Simulation summary

Formula	Symmetry	Theory	Modulus of rigidity [GPa]	Tensile modulus [GPa]
AlTiSbO6	Pnc2	DFT (r2SCAN)	118	302
perovskite LaYO<sub>3</sub>	-	r²SCAN+rVV10	66	173
BaLa3Ga4	Pmmn	DFT (r2SCAN)	18	44
Ga1 K3 Sb2	Ibam, No. 72	r²SCAN+rVV10	9	23
Co8 O32 S7 W1	Cmm2, No. 35	r²SCAN+U	40	101
Ge1 Mn8	I4/mmm, No. 139	DFT (r2SCAN)	51	126
Mg2 Mo1 O4	P4<sub>1</sub>22, No. 91	r²SCAN+U	66	172
Be1 Br6 Pt1	P-1, No. 2	DFT (r2SCAN)	4	10